Calculated properties

## bare Ru(0001), reaction Hf(OtBu)4 → C16H35HfO4* + H* (by C-H scission; Hf(OtBu)4 = tetrakis(tert-butoxo)hafnium) at a full inhibitor layer of butylphosphonic acid (bound by BuPO3H2 → PC4H10O3* + ½ H2; 5.7 per nm²), 1.57 nm² cell, gas at 10 Pa
transition-state theory on rev-vdW-DF2//r2SCAN+rVV10 results
remark: not checked against measurements; a surface atom is drawn up, over an unknown barrier; from a constrained structure, not a true saddle; its electronic state is in doubt; the reference layer relaxed to a lower form; with estimated vibrations
log10[k(250 °C)/s⁻¹] for the adsorbed precursor state reacting: -76.1

## InGaZnO4 in the amorphous state, Zn atom (bonded to 4 O; 2.95 Å from the defect) at an O vacancy (charge +2; the missing O was bonded to 1 In, 1 Ga and 1 Zn; nearest metals In at 2.1 Å, Zn at 2.2 Å, Ga at 2.4 Å, Zn at 2.9 Å and Zn at 3.0 Å)
HSE06 on r2SCAN geometries results
remark: such values missed their lab check; a learned potential made the glass
⁶⁷Zn quadrupole coupling C_Q (eQV_zz/h): 23.4 MHz

## W(OH)F4 adsorbed on the W (110) facet
r2SCAN+rVV10//rev-vdW-DF2 results
remark: the same calculation in rev-vdW-DF2 missed its lab check
E_f (vs. W(s), HF(g), H2O(g), H2(g)): -5.49 eV

## ordered Hf0.5Zr0.5O2 (space group Pc), vacancy on the O sublattice, polar orthorhombic phase, Hf and Zr in alternate (001) planes, charge -2, on the O site with 2 Hf at 2.13 to 2.25 Å and 2 Zr at 2.13 to 2.26 Å, atom: Zr with 6 O at 2.09 to 2.51 Å, 2.0 Å from the defect
r²SCAN results
remark: the vacancy's electrons may be shared out unevenly
net Bader charge on Zr in the ground state: 2.03 e
change in Zr Bader charge relative to the perfect crystal: -0.64 e